- Si(111), with one H on each top Si atom, then modified (H replaced by Cl: 2.6 per nm²), recoil ejection of Cl from the surface, kick along the outward normal to the Cl atom, which has 1 Cl-Si bond to the surface and is outermost, 1.15 nm² cell at 0 K: r²SCAN+rVV10 on r²SCAN geometries (remark: the same calculation in r2SCAN missed its lab check on differences between elements' cohesive energies) energy cost of removing a neutral chlorine atom with all atomic positions fixed 4.25 eV